{"formula": "Ba2CuPtO6", "sg": "P-3m1", "xc": "r2SCAN+U", "orbital-resolved DOS at EF for Ba 5d (eV⁻¹ per Ba atom)": 0.050, "orbital-resolved DOS at EF for Cu 3d (eV⁻¹ per Cu atom)": 0.18, "orbital-resolved DOS at EF for Pt 5d (eV⁻¹ per Pt atom)": 1.33, "orbital-resolved DOS at EF for O 2p (eV⁻¹ per O atom)": 0.45}
{"formula": "Rb3LiZn2F9", "sg": "P-3m1", "xc": "DFT (r2SCAN)", "orbital-resolved DOS at EF for Zn 3d (eV⁻¹ per Zn atom)": 0.43, "orbital-resolved DOS at EF for F 2p (eV⁻¹ per F atom)": 0.24}